{"compound": "La3BeAlS7", "space_group": "P63", "system": "Zr on La's site, in the growth that favours it most", "method": "r²SCAN with HSE06 band edges", "defect formation energy E^f for a mid-gap Fermi level [eV]": 0.87}
{"compound": "xenotime YPO4", "space_group": "I41/amd", "system": "interstitial Li, in the growth that favours it most", "method": "r²SCAN with HSE06 band edges", "remark": "further charges may be stable", "defect formation energy E^f for a mid-gap Fermi level [eV]": 0.67}
{"compound": "trigonal TiScSbO6", "space_group": "P-31c, no. 163", "system": "interstitial hydrogen, optimal growth conditions for forming the defect", "method": "r²SCAN with HSE06 band edges", "remark": "further charges may be stable", "defect formation energy E^f for a mid-gap Fermi level [eV]": -0.48}
{"compound": "orthorhombic Ag2NO3Br", "space_group": "Pnma, no. 62", "system": "oxygen-site vacancy, 8d (0.07, 0.04, 0.62), μi fixed by the compound's decomposition products", "method": "r²SCAN with HSE06 band edges", "remark": "further charges may be stable; By its imaginary polar vibration the perfect crystal would distort at 0 K, and these numbers are for the undistorted form", "defect formation energy E^f for a mid-gap Fermi level [eV]": 0.90}
{"compound": "monoclinic PdNa2P2O7", "space_group": "C2/c, no. 15", "system": "palladium-on-sodium antisite defect, optimal growth conditions for forming the defect", "method": "r²SCAN with HSE06 band edges", "defect formation energy E^f for a mid-gap Fermi level [eV]": 1.00}
{"compound": "monoclinic Hf2BaO5", "space_group": "C2/m, no. 12", "system": "oxygen-site vacancy, Wyckoff 4i, x = 0.3, y = 0, z = 0.62, growth conditions giving the defect its lowest formation energy", "method": "r²SCAN with HSE06 band edges", "remark": "further charges may be stable", "defect formation energy E^f for a mid-gap Fermi level [eV]": -1.47}
{"compound": "tetragonal HgAg2GeS4", "space_group": "I-42m, no. 121", "system": "aluminum substitutional on germanium, optimal growth conditions for forming the defect", "method": "r²SCAN with HSE06 band edges", "remark": "further charges may be stable", "defect formation energy E^f for a mid-gap Fermi level [eV]": 0.51}
{"compound": "orthorhombic Sc2TeSe2", "space_group": "Immm, no. 71", "system": "interstitial tellurium, optimal growth conditions for forming the defect", "method": "r²SCAN+rVV10 with HSE06 band edges", "defect formation energy E^f for a mid-gap Fermi level [eV]": 0.95}
{"compound": "orthorhombic disilver trioxide (Ag2O3)", "space_group": "Fdd2, no. 43", "system": "silver-site vacancy, equilibrated with the crystal's decomposition phases", "method": "r²SCAN with HSE06 band edges", "defect formation energy E^f for a mid-gap Fermi level [eV]": 1.91}
{"compound": "monoclinic Mg2Si2AsP3", "space_group": "C2, no. 5", "system": "vanadium substitutional on magnesium, optimal growth conditions for forming the defect", "method": "r²SCAN with HSE06 band edges", "defect formation energy E^f for a mid-gap Fermi level [eV]": 1.46}
{"compound": "cubic Zn3CdSe4", "space_group": "P-43m, no. 215", "system": "nitrogen substitutional on selenium, optimal growth conditions for forming the defect", "method": "r²SCAN with HSE06 band edges", "defect formation energy E^f for a mid-gap Fermi level [eV]": 2.21}
{"compound": "orthorhombic MgGeN2", "space_group": "Pna21", "system": "Tb on Mg's site, in the growth that favours it most", "method": "r²SCAN with HSE06 band edges", "defect formation energy E^f for a mid-gap Fermi level [eV]": 1.25}
{"compound": "CuAu-ordered Ga2AsP", "space_group": "P-4m2", "system": "Mg on Ga's site, in the growth that favours it most", "method": "r²SCAN with HSE06 band edges", "remark": "further charges may be stable", "defect formation energy E^f for a mid-gap Fermi level [eV]": 0.31}
{"compound": "monoclinic Ca5SrO6", "space_group": "C2/m, no. 12", "system": "strontium-on-calcium antisite defect, 4g site at (0, 0.33, 0), under growth conditions most favorable to the defect", "method": "r²SCAN with HSE06 band edges", "defect formation energy E^f for a mid-gap Fermi level [eV]": 0.19}
{"compound": "monoclinic VK3O3S", "space_group": "P21/m, no. 11", "system": "sulfur-site vacancy, optimal growth conditions for forming the defect", "method": "r²SCAN with HSE06 band edges", "remark": "further charges may be stable", "defect formation energy E^f for a mid-gap Fermi level [eV]": 0.92}
{"compound": "orthorhombic Al4GaSb5", "space_group": "Imm2, no. 44", "system": "interstitial hydrogen, optimal growth conditions for forming the defect", "method": "r²SCAN+rVV10 with HSE06 band edges", "defect formation energy E^f for a mid-gap Fermi level [eV]": 1.69}